[optB86b-vdW on r2SCAN geometries] hafnium diboride (HfB2) (P6/mmm), vacancy-mediated Mn diffusion, occupying the Hf lattice site, associated with a missing Hf atom (remark: not checked against measurements; activation energies built on it missed their lab check): barrier to migration parallel to the (001) plane = 5.19 eV, Em (3D), upper bound = 8.63 eV, highest saddle-point energy for solute jumps, relative to the most stable solute–vacancy pair = 2.51 eV
[optB86b-vdW on r2SCAN geometries] molybdenum monocarbide (MoC) (P-6m2), Li_i migration (remark: not checked against measurements): barrier to migration parallel to the (001) plane = 3.68 eV, Em (3D), upper bound = 4.53 eV, solution energy at the highest saddle point, relative to bulk Li = 6.05 eV